[DFT (r2SCAN)] Li substituting for Ti in amorphous Ti35Al15N50, arithmetic mean over sites (remark: a learned potential made the glass): electrons lost by Li according to Bader charge analysis = 0.87 e, V_B(Li) = 3.0 Å^3, local magnetic moment of Li = 0 Bohr magnetons, d_NN of Li = 2.02 angstrom
[DFT (r2SCAN)] gallium nitride, Va(N)-Li(Ga) associate, charge +1, atom: Li with 3 N at 1.93 to 1.94 Å, part of the defect: Li Bader charge q (ground state) = 0.83 e
[DFT (r2SCAN)] Ta (P42/mnm), Li migration by the interstitial mechanism: Bader atomic charge of lithium in the transition-state configuration = 0.76 e, m_Li at the TS = 0 Bohr magnetons, defect relaxation volume in the saddle-point configuration = 11.8 Å^3, d_min(Li-Ta) at the TS = 2.16 angstrom
[DFT (r2SCAN)] Li substituting for Ta in amorphous Ta40W35Si25, arithmetic mean over sites (remark: a learned potential made the glass): electrons lost by Li according to Bader charge analysis = 0.83 e, V_B(Li) = 3.0 Å^3, local magnetic moment of Li = 0 Bohr magnetons, d_NN of Li = 2.45 angstrom
[DFT (r2SCAN)] dimolybdenum carbide (Pbcn, No. 60), lithium diffusing by the vacancy mechanism, Mo-site substitution plus Mo vacancy, a < c < b cell convention: Bader atomic charge of lithium in the transition-state configuration = 0.86 e, m_Li at the TS = 0 Bohr magnetons, defect relaxation volume in the saddle-point configuration = -3.4 Å^3, d_min(Li-C) at the TS = 2.09 angstrom
[DFT (r2SCAN)] titanium diboride (P6/mmm, No. 191), Li(i): QTAIM atomic charge q(Li) = 0.75 e, magnetic moment on the Li atom = 0 Bohr magnetons, relaxation volume = 8.7 Å^3, closest Li-B contact = 1.83 angstrom, closest Li-Ti contact = 1.97 angstrom